{"formula": "CaYAuAg", "sg": "F-43m", "xc": "BLYP", "density of states within about 0.4 eV of the Fermi energy [states/eV per atom]": 0.680}
{"formula": "CGe3Si", "sg": "C2/m", "case": "neutral carbon antisite on the silicon site (C_Si), 30 atoms/cell", "xc": "HSE06", "density of states within about 0.4 eV of the Fermi energy [states/eV per atom]": 0.029}
{"formula": "F6PbZr", "case": "thin (110)-oriented layer, about 9 Å thick, with bromine in place of the outermost fluorine", "xc": "WC", "electron affinity [eV]": 3.72}
{"formula": "BaMg2MnSe4", "sg": "Cmcm", "case": "neutral magnesium vacancy (V_Mg), 32 atoms/cell", "xc": "r2SCAN", "average outward breathing displacement of the defect's nearest neighbours [Å]": 0.170, "max. displacement of host atoms [Å]": 0.461}
{"formula": "GaS4Se3Ta4Te", "sg": "R3m", "xc": "PET-MAD-S 1.6 (machine-learned potential)", "Hill-averaged shear modulus G_H [GPa]": 27.10, "Hill-averaged Young's modulus [GPa]": 71.13, "highest Gamma-point phonon wavenumber of the calculated cell [1/cm]": 376.9, "Poisson's ratio ν_H in the Hill approximation": 0.312, "longitudinal sound velocity v_l (polycrystalline) [km s⁻¹]": 3.660, "transverse sound velocity v_t of the polycrystalline aggregate [km s⁻¹]": 1.911}
{"formula": "GaAl2As3", "sg": "Pm", "case": "neutral Al-on-As antisite (site 6 of 6), 24-atom cell, from the pure elements", "xc": "PET-OMat-S (machine-learned potential)", "formation energy E_f [eV]": 3.03}
{"formula": "Al3FeRh2", "sg": "P4/mmm", "case": "neutral rhodium vacancy (V_Rh), 24-atom simulation cell, with respect to the elemental phases", "xc": "WC", "remark": "doubtful: it includes the strain energy of another functional's geometry", "formation energy E_f [eV]": 2.41}
{"formula": "ZrIr2", "sg": "I41/amd", "case": "Ta substituting for Zr, 1 in 8", "xc": "vdW-DF3-opt2", "remark": "doubtful: it includes the strain energy of another functional's geometry", "energy of substitution [eV]": 0.31}
{"formula": "HfZrSnN", "sg": "P-6m2", "case": "neutral Sn-on-Zr antisite, 32-atom cell", "xc": "r2SCAN+rVV10+SOC", "density of states within about 0.4 eV of the Fermi energy [states/eV per atom]": 0.414}
{"formula": "Co4Ni8Pt", "sg": "C2/m", "case": "(100) facet, 7.8 Å thin film", "xc": "r2SCAN", "electron work function [eV]": 4.42}
{"formula": "clausthalite (PbSe)", "case": "platinum at the lead position (Pt_Pb), substituted fraction x = 1/16", "xc": "WC", "remark": "doubtful: the moment doesn't fit the electron count, so bands are partly filled on this k-mesh", "total magnetization of the cell [Bohr magnetons]": 0.863, "highest spin moment of any atom [Bohr magnetons]": 0.225}
{"formula": "HfPd2Cu", "sg": "I4/mmm", "case": "(100) surface, 5.9 Å film", "xc": "HSE06", "calculated energy band gap [eV]": 0.00}
{"formula": "As2CaSrZn", "sg": "Cmc21", "case": "(110) facet, 8.2 Å thin film", "xc": "r2SCAN+D4", "surface energy γ [J m-2]": 1.06}
{"formula": "CHfNNb", "sg": "P3m1", "case": "(11-20) facet, 6.2 Å thin film", "xc": "r2SCAN", "density of states within about 0.2 eV of the Fermi energy [states/eV per atom]": 0.528}
{"formula": "InPt2Y", "sg": "P21/m", "case": "(010) facet, 4.4 Å thin film", "xc": "PBEsol", "remark": "doubtful", "density of states within about 0.2 eV of the Fermi energy [states/eV per atom]": 0.427}
{"formula": "KRh2P2", "sg": "I4/mmm", "case": "(101) surface, 3.7 Å film", "xc": "HSE06", "calculated energy band gap [eV]": 0.00}
{"formula": "ordered Mg0.125Cd0.875O", "sg": "P3m1", "case": "zinc at the cadmium position (Zn_Cd) (site 2 of 3), substituted fraction x = 1/21", "xc": "HSE06", "calculated largest spacing between adjacent energy levels near the Fermi level [eV]": 1.474, "calculated energy gap between occupied and unoccupied states [eV]": 1.474}
{"formula": "AgTi2", "sg": "I4/mmm", "case": "antimony at the titanium position (Sb_Ti), substituted fraction x = 1/18", "xc": "vdW-DF-cx", "remark": "doubtful: it includes the strain energy of another functional's geometry", "energy of substitution [eV]": -0.39}
{"formula": "Pb8Te", "sg": "I4/mmm", "xc": "LDA", "density of states within about 0.2 eV of the Fermi energy [states/eV per atom]": 0.590}
{"formula": "Ga6In2SSe7", "sg": "P3m1", "xc": "r2SCAN+D3(BJ)", "a [Å]": 3.794, "c-axis length [Å]": 32.59}
{"formula": "AuCa2Cu3Ge4", "sg": "P-4m2", "case": "platinum at the gold position (Pt_Au), substituted fraction x = 1/4", "xc": "r2SCAN", "a [Å]": 4.177, "c-axis length [Å]": 10.26, "average distance from the dopant site to its 4 nearest neighbors [Å]": 2.470, "per-atom volume change ΔV/V_0 [%]": -0.565}
{"formula": "Bi6Ca4O13", "sg": "Pm", "case": "potassium at the calcium position (K_Ca), substituted fraction x = 1/8", "xc": "GW (G₀W₀@r2SCAN)", "calculated energy gap between occupied and unoccupied states [eV]": 1.618}
{"formula": "FeK2O6Ru", "sg": "R3m", "xc": "PET-OMat-S (machine-learned potential)", "remark": "doubtful: the cell and its end members may not have kept one structure", "formation energy referenced to the R-3m phases of KRuO3 and KFeO3 [meV/atom]": -113.8}
{"formula": "AsB5BiP2Sb", "sg": "P1", "xc": "PET-MAD-S 1.6 (machine-learned potential)", "K_0 [GPa]": 128}
{"formula": "AgCoCu5", "sg": "R3m", "xc": "MACE-MPA-0 (machine-learned potential)", "c44 [GPa]": 37.66, "Poisson's ratio ν_H in the Hill approximation": 0.339, "longitudinal sound velocity v_l (polycrystalline) [km s⁻¹]": 4.585, "transverse sound velocity v_t of the polycrystalline aggregate [km s⁻¹]": 2.264, "Debye temperature (elastic) [K]": 323.1}
{"formula": "Cd8S6SeTe", "sg": "Pm", "xc": "r2SCAN", "volume [Å³ per atom]": 27.0}
{"formula": "ordered Ta1.25Nb0.75O3", "sg": "P1", "xc": "PBEsol", "hole effective mass m_h* harmonically averaged over directions [m_0]": 2.358, "formation energy referenced to the R-3 phases of Nb2O3 and Ta2O3 [meV/atom]": -20.86}
{"formula": "K2NaScF6", "case": "(100) film, about 12 Å thick, with Br for the outermost F", "xc": "LDA", "calculated energy band gap [eV]": 3.64}
{"formula": "MoO6Sc2", "sg": "P42/mnm", "xc": "HSE06", "volume [Å³ per atom]": 11.6}
{"formula": "CuInMg2S4", "sg": "I-42m", "case": "(100) facet, 14.0 Å thin film", "xc": "HSE06", "surface energy γ [J m-2]": 1.14}
{"formula": "MgN6", "sg": "Fddd", "xc": "HLE16", "remark": "doubtful", "hole effective mass m_h* harmonically averaged over directions [m_0]": 4.876}
{"formula": "Bi2SSe2", "sg": "R3m", "case": "sheet, 1 layer", "xc": "r2SCAN+D3(BJ)", "calculated energy band gap [eV]": 1.36}